r2SCAN predicts that monoclinic FePt<sub>3</sub>Ga in #15 has an intraband plasma frequency of 4.81 eV, a root mean square (RMS) electron velocity on the Fermi surface of 5.57 ×10⁵ m/s, a bulk resistivity × electron mean free path of 14.1 ×10⁻¹⁶ Ω m², a min. plasma freq. of 4.27 eV, a maximum plasma energy ħω_p of 5.46 eV and a product of resistivity and electron mean free path along the most favourable axis of 11.2 ×10⁻¹⁶ Ω m².
HSE06 gives trigonal KGaPaBr<sub>6</sub> in #163 a theoretical lowest direct bandgap of 3.39 eV.
r2SCAN+U gives monoclinic Li<sub>2</sub>Mg<sub>3</sub>MnO<sub>6</sub> in #12 a Θ<sub>CW</sub> of 5.4 K.
r2SCAN gives Nb2VRu9 in P4/mmm a ⟨q<sub>Bader</sub>⟩(Nb) of 1.36 e, a ⟨q<sub>Bader</sub>⟩(V) of 1.19 e and a ⟨q<sub>Bader</sub>⟩(Ru) of -0.43 e.